Computed values

With RPBE//r2SCAN+rVV10, we obtain for the reaction Si-H* + Si(nPr)(OMe)3 → Si-Si(nPr)(OMe)2* + MeOH (ligand exchange on a hydrogen-ended surface) on Si(100)-(2×1)-H with singly H-terminated dimer atoms (1.18 nm² supercell) (remark: not checked against measurements) a surface reaction barrier from the adsorbed reactant, E_act of 2.26 eV, an energy of the transition state above the separated reactants of 2.61 eV, a reverse activation energy from the adsorbed products of 1.17 eV and an overall reaction barrier, maximum energy rise from any state to a subsequent state, including product desorption of 2.61 eV.

Calculations on the reaction Si-H* + aniline → Si-NHPh* + H2 on SiO2(101) in the α-cristobalite phase functionalized with Si-H groups at 4.9 nm⁻² (surface cell area 1.63 nm²) with rev-vdW-DF2//r2SCAN+rVV10 (remark: r2SCAN+rVV10 missed its lab check on barriers) yield an ETS − EIS, with the adsorbed state as initial state (IS) of 1.89 eV and a saddle-point energy relative to the isolated reactants of 1.47 eV.